We ran HSE06 on the (11-20) surface of HfZr2S6 (space group P-3m1) (9.4 Å film) and found that its IP is 5.65 eV.
When a Pb atom occupying a Si lattice site (PbSi) in cubic BaSi₂ (space group P4₃32) (1 in 32) is calculated with r2SCAN, the substitution energy E_sub is 0.40 eV.
When neutral H in an interstitial position (Hᵢ) in trigonal MoTiW₂S₈ (space group P3m1) (48-atom cell, from the pure elements) is calculated with LDA (remark: doubtful: it includes the strain energy of another functional's geometry), the defect formation enthalpy ΔHf is -0.30 eV.
When hexagonal Cr₆ZrGe₆(10-11) surface (space group P6/mmm) (11.5 Å film) is calculated with PBEsol, the vacuum work function is 4.64 eV.
We ran PBEsol on K substituting for Sr in Sr2CaPt7Si2 (space group C2/m) (1 in 6) and found that its substitution energy E_sub is 1.80 eV.
When a neutral C vacancy (VC) in tetragonal Al₄CN₂O (space group I-42m) (40-atom cell, from the pure elements) is calculated with PBEsol, the defect formation enthalpy ΔHf is 3.65 eV.
We ran r2SCAN on orthorhombic SnAuAg₂ (space group Cmcm) and found that its enthalpy of formation is 0.03 eV per atom.
When a neutral P antisite on the As site (PAs) in trigonal Al₆P₃AsSb₂ (space group P3m1) (48-atom cell) is calculated with B1WC, the calculated width of the largest electronic gap close to EF is 0.976 eV and the calculated energy separation between the highest filled and lowest empty states is 0.976 eV.